Simulation summary

When the conversion of NH3 and Si(OH)(OSiH3)3 to Si(OH)(NH2)(OSiH3)2 and SiH3(OH) in an aqueous medium (non-ionized species at 1 mol·L⁻¹ in pure water, solvent not modeled explicitly) is calculated with PBE0-D3(BJ)/SMD//B3LYP-D4 (remark: checked against only a few measurements), the Gibbs energy of reaction at 25 °C is 48.5 kJ/mol.
When [Ta(NO3)(OH)4(H2O)] in aqueous solution (distorted octahedral, singlet, ligand bound by 1 O; ligand, in any protonation state: nitrate) is calculated with ωB97M-V/SMD//B3LYP-D4 with no outer waters, the Wiberg bond order from Ta to the ligand's O is 0.31, the lowest Wiberg bond order from Ta to hydroxide is 0.94, the highest Wiberg bond order from Ta to hydroxide is 0.97 and the Wiberg bond order from Ta to water is 0.32.
When Ca2MgPt2 (Immm) ((101)-oriented single crystal, current direction [11-1], completely diffuse boundary scattering at the surfaces) is calculated with r²SCAN + a Boltzmann size-effect model (remark: not checked against measurements; its bulk resistivity comes from a calculation that missed its lab check), the thin-film resistivity at 295 K (5 nm thick) is 28.8 μΩ cm, the thin-film resistivity at 295 K (10 nm thick) is 20.3 μΩ cm and the thin-film resistivity at 295 K (20 nm thick) is 15.5 μΩ cm.
We ran r²SCAN on ε-NiIn and found that its lattice constant a is 5.2185 Å and its lattice constant c is 4.3316 Å. Experimentally, it has a = 5.2, c = 4.34 Å (ε, B35, phase stable below 840 C).
We ran r²SCAN-D4//ωB97X-D3(BJ) on dissociative electron capture by gaseous ZrCl3I to give ZrCl2I⁻ and atomic chlorine (remark: not checked against measurements; a ground state's spin is unsure) and found that its thermochemical threshold energy at 0 K is 3.39 eV.
When the gas-phase reaction ZrCl3(OiPr) → ZrCl3(OH) + propene is calculated with ωB97M(2)//PBE0-D3(BJ) (remark: not checked against measurements), the reaction enthalpy at 298 K is 85.2 kJ/mol.
We ran ωB97M-V/C-PCM//B3LYP-D4 with no outer waters on [RuO(O2)(OH)2(H2O)](aq) + H2O2(aq) = [RuO(HO2)(O2)(OH)(H2O)](aq) + H2O (ligand, in any protonation state: peroxide) (remark: not checked against measurements, and ωB97M-V/SMD's mean absolute error on binding constants is 8.1 log units; a ligand is largely a radical, so the oxidation state is only formal) and found that its log10 of the equilibrium constant at 25 °C is 4.2.
We ran r²SCAN+rVV10 on the reaction Si2H6(g) → Si2H5* + H* (dissociative adsorption) at the two atoms of one dimer (bare Si and bare Si) on clean Si(001)-2×1, with one Ga atom just under the site (2.36 nm² cell) and found that its length of the new Si-Si bond in the product is 2.34 Å and its length of the new H-Si bond in the product is 1.49 Å.
When vacancy-mediated W diffusion on the Co sublattice in CaF2-type CoSi2 (path: the lowest for long-range travel) is calculated with RPBE (remark: not checked against measurements), the migration barrier is 2.37 eV, the migration volume (positive if pressure raises the barrier) is 5.5 Å³, the slope of the migration barrier with tensile biaxial strain in the (001) plane (minimum over orientations) is -159 meV/%, the slope of the migration barrier with tensile biaxial strain in the (001) plane (maximum over orientations) is 87 meV/%, the slope of the migration barrier with tensile strain under uniaxial stress along [100] (minimum over orientations) is -94 meV/% and the slope of the migration barrier with tensile strain under uniaxial stress along [100] (maximum over orientations) is 57 meV/%.
We ran HSE06 on the vacancy-H pair (V_N–H_i) in hexagonal BN (at the measured lattice, charge -1, spin 1/2, about Cs symmetry, nucleus: B with 3 N at 1.42 to 1.43 Å, 2.39 Å from the atom with the most spin) (remark: in a test radical the isotropic part was over 25% off the all-electron value) and found that its isotropic ¹¹B hyperfine coupling a is 5.12 MHz and its axial ¹¹B hyperfine coupling b (A∥ = a + 2b) is 3.54 MHz.
When a Co atom (in C10H8Co; bonded to 10 C, and to Co of the surface) of reacted CoCp2 (split into C10H8Co (on Co) and 2 × H (on Co)) on bare (0001)-oriented cobalt surface (areal coverage of 1.19 per square nanometer) is calculated with r²SCAN ΔSCF on r²SCAN+rVV10 geometries (remark: its lab check passed, but had no case like this; its calibration, in a metal, may not carry over; other products may be lower; less sure for a transition metal in a compound), the core-level Co 2p3/2 binding energy (from the Fermi level, calibrated to one measured line) is 779.43 eV.
We ran rev-vdW-DF2 on r²SCAN+rVV10 geometries on the reaction Zr-O + H2 → Zr-H + H-O of one molecule with one Zr-O bond in vitreous ZrO2 (one bond chosen as representative, 2.12 Å long, coordination 7 O at the attacked Zr and 3 Zr at the leaving O, angles to the bond at that O 107° and 108°) (remark: the same calculation in r2SCAN+rVV10 missed its lab check on reaction energies; a learned potential made the glass; other bonds change too; the search is unsure in glasses with a metal; the attacked bond doesn't fully break) and found that its reaction energy (from the free gas and the empty glass, negative if favourable) is 1.58 eV.